First-principles data

* Sc<sub>6</sub>SiSe<sub>3</sub>S<sub>2</sub> [C2/m, no. 12], (010) surface plane, slab thickness = 5.6 Å: DFT-HSE06 workfunction 2.78 eV
* Zr<sub>6</sub>AlO [R-3, no. 148], (11-20) surface plane, slab thickness = 8.4 Å: DFT-r2SCAN workfunction 3.59 eV
* PtNi<sub>4</sub>Cu<sub>4</sub> [I4/mmm, no. 139], (110) surface plane, slab thickness = 10.7 Å: DFT (LDA) workfunction 4.93 eV
* ZrAuZn2 [F-43m], (110) surface, 6.8 Å film: DFT-r2SCAN workfunction 4.23 eV
* Nb<sub>4</sub>RhPt<sub>3</sub> [P4/mmm, no. 123], (110) surface plane, slab thickness = 9.9 Å: SOGGA workfunction 4.38 eV
* Zr<sub>3</sub>FeAl<sub>3</sub>Si<sub>2</sub> [P-62m, no. 189], (10-10) surface plane, slab thickness = 22.8 Å: DFT-r2SCAN workfunction 3.61 eV
* AgCu<sub>4</sub>Al<sub>2</sub> [I4/mmm, no. 139], (100) surface plane, slab thickness = 7.5 Å: HISS workfunction 3.99 eV
* MoPd3 [I4/mmm], (100) surface, 5.7 Å film: rev-vdW-DF2 workfunction 4.99 eV